DFT results

| compound | symmetry | case | method | dilute heat of solution of Ir [eV] | E_sol(Ir) at the solubility limit [eV] | change in supercell volume due to one Ir atom [Å3] | solute–vacancy binding energy of iridium [eV] |
|---|---|---|---|---|---|---|---|
| WMo | #65 | Ir at infinite dilution | r2SCAN | 0.51 | 1.19 | -1.5 | 0.69 |